DFT results

BaPtP (P21/c) by r2SCAN+rVV10 => bulk modulus 75 GPa